Calculated properties

HSE06, with the vacuum from r²SCAN+rVV10 run on PbHfF8 (Amm2), (100) surface finished: IP_HSE06 = 12.86 eV, electron affinity χ calculated with HSE06 = 9.20 eV